GaAlNP (R3m, No. 160) by PET-MAD-S 1.6 (machine-learned potential) → formation energy from the elements -0.34 eV atom⁻¹
ZrMoTe4 (P2_1/m, No. 11) by rVV10 → formation energy from the elements -0.45 eV atom⁻¹
AgInSe2 (P4/nmm) by DFT-PBEsol → formation energy from the elements -0.28 eV atom⁻¹ [lab value: AgInSe2 (I-42d): formation enthalpy = -241.8 kJ/mol, or -0.6265 eV/atom]
WSSe (Cm, No. 8) by PBE+D3(BJ) → formation energy from the elements -0.74 eV atom⁻¹
NaBiS2 (R-3m) by MACE-MPA-0+D3(BJ) (machine-learned potential) → formation energy from the elements -0.90 eV atom⁻¹
TiGeSi (Fdd2) by DFT (LDA) (remark: doubtful: it includes the strain energy of another functional's geometry) → formation energy from the elements -0.58 eV atom⁻¹
Ba2CaNBi (P4/mmm, No. 123) by DFT-PBEsol → formation energy from the elements -0.85 eV atom⁻¹
KNa3Au8 (P3m1) by DFT-PBE → formation energy from the elements -0.34 eV atom⁻¹
PtNiAl3 (P3m1, No. 156) by DFT (LDA) (remark: doubtful: it includes the strain energy of another functional's geometry) → formation energy from the elements -0.82 eV atom⁻¹
wurtzite GaSb (P63mc) by DFT-PBEsol → formation energy from the elements -0.11 eV atom⁻¹ [lab value: GaSb (ZnS type, F-43m): formation enthalpy = -41.7 kJ/mol (298 K)]
TiSi3O8 (Immm, No. 71) by DFT-PBE (remark: doubtful: it includes the strain energy of another functional's geometry) → formation energy from the elements -2.61 eV atom⁻¹
Pd2TeS3 (P21) by PET-OMat-S (machine-learned potential) → formation energy from the elements -0.15 eV atom⁻¹
Ta2NbGe3Si3 (C2, No. 5) by DFT-PBEsol → formation energy from the elements -0.47 eV atom⁻¹
TaWSe4 (Pmmn, No. 59) by PBE+D3(BJ) → formation energy from the elements -0.67 eV atom⁻¹
BeFeNi2 (P4/mmm) by DFT-PBEsol (remark: doubtful: it includes the strain energy of another functional's geometry) → formation energy from the elements -0.25 eV atom⁻¹
Cu2NiO4 (Imma, No. 74) by DFT-PBEsol (remark: doubtful) → formation energy from the elements -0.71 eV atom⁻¹
Ca2CdGe (Fmmm, No. 69) by PET-OMAD-S (machine-learned potential) → formation energy from the elements -0.48 eV atom⁻¹
TiSnS2Se2 (C2/m, No. 12) by DFT-PBEsol (remark: doubtful: it includes the strain energy of another functional's geometry) → formation energy from the elements -0.75 eV atom⁻¹
Ge2SbAlSe5 (P3m1, No. 156), 2D sheet, 1-layer-thick film by PET-OMat-S (machine-learned potential) (remark: doubtful: it includes the strain energy of another functional's geometry) → formation energy from the elements -0.36 eV atom⁻¹
In2Al8P5Sb5 (Cm) by DFT-r2SCAN → formation energy from the elements -0.39 eV atom⁻¹
ordered PtSi0.25Ge0.75 (Pm, No. 6) by DFT-PBEsol → formation energy from the elements -0.56 eV atom⁻¹
KNaTe (Pnma) by BLYP → formation energy from the elements -1.19 eV atom⁻¹
SrHfO3 (P4/mbm, No. 127) by DFT-PBE → formation energy from the elements -3.33 eV atom⁻¹ [lab value: SrHfO3 (monoclinic): formation enthalpy = -1827 kJ/mol, or -3.787 eV/atom]
A15 Nb3Si by DFT-PBE → formation energy from the elements -0.36 eV atom⁻¹
InAl2B3N6 (Cm, No. 8) by DFT-PBEsol → formation energy from the elements -0.76 eV atom⁻¹
ordered FeS0.5Se0.5 (P4mm, No. 99), 2D sheet, 1-layer-thick film by DFT (LDA) (remark: doubtful: it includes the strain energy of another functional's geometry) → formation energy from the elements -0.51 eV atom⁻¹
Cd3F2Br4 (I4/mmm, No. 139) by LAK (remark: doubtful: it includes the strain energy of another functional's geometry) → formation energy from the elements -1.57 eV atom⁻¹
TaWS2Se2 (Pm) by PET-OMat-S (machine-learned potential) (remark: doubtful: it includes the strain energy of another functional's geometry) → formation energy from the elements -0.79 eV atom⁻¹
GaSbSTe2 (Imm2, No. 44) by DFT-PBEsol → formation energy from the elements -0.08 eV atom⁻¹
ordered PbSe0.25S0.75 (Pm-3m, No. 221) by DFT-r2SCAN (remark: doubtful: it includes the strain energy of another functional's geometry) → formation energy from the elements -0.68 eV atom⁻¹
Ca2MgNi3H9 (P-3m1, No. 164) by revPBE → formation energy from the elements -0.35 eV atom⁻¹
GaScAl2O6 (R3, No. 146) by DFT-PBEsol → formation energy from the elements -2.93 eV atom⁻¹